Simulation summary

formula; space group; system; method; result
Ir1 La2 Rh1; P21/m, no. 11; 193Ir Mössbauer spectroscopy; r²SCAN; "iridium quadrupole splitting Δ 3.06 mm/s; electric field gradient V_zz at Ir 18.8 ×10²¹ V/m²; (V_xx − V_yy)/V_zz at the Ir site 0.58"
Au1 Ba1 Pd1 Sr1; Amm2, no. 38; 197Au Mössbauer spectroscopy; r²SCAN; "gold quadrupole splitting Δ 2.31 mm/s; electric field gradient V_zz at Au 21.5 ×10²¹ V/m²; (V_xx − V_yy)/V_zz at the Au site 0.26"
LaIr2Al3; P6/mmm; 193Ir Mössbauer spectrum; r²SCAN; "iridium quadrupole splitting Δ 0.48 mm/s; electric field gradient V_zz at Ir 3.13 ×10²¹ V/m²; (V_xx − V_yy)/V_zz at the Ir site 0.00"
6H-Ba3SmIr2O9; -; 193Ir Mössbauer spectroscopy; r²SCAN; "iridium quadrupole splitting Δ 4.87 mm/s; electric field gradient V_zz at Ir 31.6 ×10²¹ V/m²; (V_xx − V_yy)/V_zz at the Ir site 0.00"
Au1 Mg4; I4/m, no. 87; 197Au Mössbauer spectroscopy; r²SCAN; "gold quadrupole splitting Δ 0.39 mm/s; electric field gradient V_zz at Au 3.64 ×10²¹ V/m²; (V_xx − V_yy)/V_zz at the Au site 0.00"
Ir1 Mg1 O6 Sr1; P312, no. 149; 193Ir Mössbauer spectroscopy; r²SCAN; "iridium quadrupole splitting Δ -1.00 mm/s; electric field gradient V_zz at Ir -6.49 ×10²¹ V/m²; (V_xx − V_yy)/V_zz at the Ir site 0.00"
Ir1 Mg8; I4/mmm, no. 139; 193Ir Mössbauer spectroscopy; r²SCAN; "iridium quadrupole splitting Δ 1.15 mm/s; electric field gradient V_zz at Ir 7.46 ×10²¹ V/m²; (V_xx − V_yy)/V_zz at the Ir site 0.00"
Au2 Ba6 O1 Pt1; P21/c, no. 14; 197Au Mössbauer spectroscopy; r²SCAN; "gold quadrupole splitting Δ 1.02 mm/s; electric field gradient V_zz at Au 9.40 ×10²¹ V/m²; (V_xx − V_yy)/V_zz at the Au site 0.35"